First-principles data

| formula | case | method | highest harmonic wavenumber [cm-1] |
|---|---|---|---|
| aqueous [TiO(C2H4O2)(H2O)4]²⁺ | distorted octahedral, singlet, ligand bound by 1 carboxyl O, protonated at carboxyl O; ligand, in any protonation state: acetate | B3LYP-D4/C-PCM with no outer waters | 3806 |
| [Ta(C2F3O2)(OH)4(H2O)] (solvent: water) | distorted octahedral, singlet, ligand bound by 1 carboxyl O; ligand, in any protonation state: trifluoroacetate | B3LYP-D4/C-PCM with no outer waters | 3828 |
| [Cu(C3H4N2)(OH)] (solvent: water) | linear, singlet, ligand bound by 1 ring N, protonated at ring N; ligand, in any protonation state: pyrazole | B3LYP-D4/C-PCM with no outer waters | 3800 |
| [Ag(C3H4N2)(H2O)2]+ in water | T-shaped, singlet, ligand bound by 1 ring N, protonated at ring N; ligand, in any protonation state: imidazole | B3LYP-D4/C-PCM with no outer waters | 3843 |
| aqueous [Co(C2H3N3)2(H2O)4]²⁺ | octahedral, quartet, ligand bound by 2 ring N, protonated at ring N ×2; ligand, in any protonation state: 1,2,4-triazole | B3LYP-D4/C-PCM with no outer waters | 3832 |
| [In(C4H3O4)(OH)(H2O)4]+ in water | octahedral, singlet, ligand bound by 1 carboxyl O, protonated at carboxyl O; ligand, in any protonation state: maleate | B3LYP-D4/C-PCM with no outer waters | 3808 |
| aqueous [Ca(OH)(H2O)6]⁺ | capped trigonal prismatic, singlet | B3LYP-D4/C-PCM with no outer waters | 3850 |
| [AuCl(OH)(H2O)2]+ in water | square planar, singlet | B3LYP-D4/C-PCM with no outer waters | 3743 |